Calculated properties

We ran LAK on carrollite (Co₂CuS₄) and found that its near-Fermi-level density of states (DOS, window half-width ≈ 0.4 eV) is 0.443 states/eV per atom.
When C15 Al₂Ca (space group Fd-3m) is calculated with PBEsol, the near-Fermi-level density of states (DOS, window half-width ≈ 0.4 eV) is 0.517 states/eV per atom.
We ran WC on neutral carbon in an interstitial position (Cᵢ) in fcc Ag (27-atom simulation cell) (remark: doubtful) and found that its near-Fermi-level density of states (DOS, window half-width ≈ 0.4 eV) is 0.311 states/eV per atom.
We ran r2SCAN on a sulfur atom occupying a nitrogen lattice site (S_N) (site 2 of 2) in Hf₅C₂N₃ (space group C2/m) (1/9 substitution) and found that its near-Fermi-level density of states (DOS, window half-width ≈ 0.4 eV) is 0.228 states/eV per atom.
When an isolated sheet of SnZrSTeSe₂ is calculated with PBE, the near-Fermi-level density of states (DOS, window half-width ≈ 0.4 eV) is 0.229 states/eV per atom.
We ran r2SCAN+SOC on a gold substitutional (Au_Ru) in hcp Ru (4.17% Au doping) and found that its near-Fermi-level density of states (DOS, window half-width ≈ 0.4 eV) is 0.825 states/eV per atom.
When an arsenic atom occupying a sulfur lattice site (As_S) (site 3 of 4) in molybdenum rhenium sulfide Mo₃ReS₈ (space group Pmm2) (6.25% As doping) is calculated with rev-vdW-DF2 (remark: doubtful: the average over energy may be far from the value at the Fermi level itself, and can even change the other way), the near-Fermi-level density of states (DOS, window half-width ≈ 0.4 eV) is 0.286 states/eV per atom.
We ran PBE on In₃NAsSb (space group P1) and found that its near-Fermi-level density of states (DOS, window half-width ≈ 0.4 eV) is 0.146 states/eV per atom.